Computed values

| formula | symmetry | functional | result |
|---|---|---|---|
| LiNaAlGaS4 | I-4 | GW (G0W0@r2SCAN) | calculated band gap 5.19 eV |
| La<sub>4</sub>Pt<sub>4</sub>Bi<sub>3</sub>Sb | Imm2 | MACE-MPA-0 (machine-learned potential) | formation energy -1.00 eV per atom |
| TaNbWMo | P4mm | OFR2 | volume 16.5 Å³ per atom |
| Pt<sub>2</sub>Au | Immm | DFT (r2SCAN) | resistivity at 300 K 11.2 μΩ cm |